DFT results

amorphous Ga-Zn mixed oxide with a molar Ga-to-Zn ratio of 1:5, 12 Ga atoms, melt-quench model no. 3, without defects by r2SCAN meta-GGA (remark: such values missed their lab check; a learned potential made the glass) → mean absolute ⁷¹Ga quadrupolar coupling constant C_Q over all sites 14.3 MHz, mean absolute value of C_Q (eQV_zz/h) for ⁷¹Ga in the 11 GaO4 units 14.8 MHz
amorphous In-Ga-Zn oxide (In:Ga:Zn = 2:3:1), 36 Ga atoms, defect-free, quenched sample 7 by HSE06 on r2SCAN geometries (remark: such values missed their lab check; a learned potential made the glass) → mean absolute ⁷¹Ga quadrupolar coupling constant C_Q over all sites 18.4 MHz, mean absolute value of C_Q (eQV_zz/h) for ⁷¹Ga in the 28 GaO4 units 17.4 MHz, mean absolute value of C_Q (eQV_zz/h) for ⁷¹Ga in the 8 GaO5 units 22.0 MHz